Simulation summary

Compound & Case & Method & Remark & Ga 2p3/2 core-level binding energy (CLBE, from the surface's pre-adsorption vacuum level, aligned to one measured peak) [eV] \\
\hline
bare β-Ga2O3 (010) surface & surface Ga atom (bonded to 3 O, and to Cl of the adsorbate; 0.1 Å below the adsorbate-free surface's top heavy atom; Ga-O 1.81 to 1.87 Å, Ga-adsorbate Cl 2.31 Å) beside reacted SiMe3Cl (split into C3H9Si (on O) and Cl (on Ga)), θ = 0.73 nm⁻² & r2SCAN ΔSCF on r2SCAN+rVV10 geometries & its lab check passed, but had no case like this; the surface is metastable, as it has a lower form; its calibration, in a metal, may not carry over; other products may be lower & 1124.00 \\
bare (10-10) face of GaN & surface Ga atom (bonded to 3 N, and to Cl of the adsorbate; level with the adsorbate-free surface's top heavy atom; one of 2 alike) beside intact adsorbed HfCl4, θ = 1.01 nm⁻² & PBEsol ΔSCF on r2SCAN+rVV10 geometries & its lab check passed, but had no case like this; its calibration, in a metal, may not carry over & 1121.86 \\